{"formula": "hexagonal gallium nitride", "case": "B_Ga–N_i pair, charge 0, spin 1/2, about Cs symmetry, nucleus: Ga with 4 N at 1.91 to 2.01 Å, 2.41 Å from the atom with the most spin, mean of 2 alike", "xc": "r²SCAN on HSE06 geometries", "nuclear quadrupole coupling constant (NQCC) of gallium-69 [MHz]": 34.0, "local spin population from Voronoi analysis [electrons]": 0.017}
{"formula": "monoclinic gallium oxide", "case": "N_O–V_Ga pair, charge -1, spin 1/2, on the Ga site with 4 O at a mean 1.84 Å and the O site with 3 Ga at a mean 1.87 Å, about C1 symmetry, nucleus: Ga with 6 O at 1.89 to 2.14 Å, 4.28 Å from the atom with the most spin", "xc": "DD-PBE0 on HSE06 geometries", "remark": "this charge is never the stable one", "nuclear quadrupole coupling constant (NQCC) of gallium-69 [MHz]": 26.8, "local spin population from Voronoi analysis [electrons]": 0.001}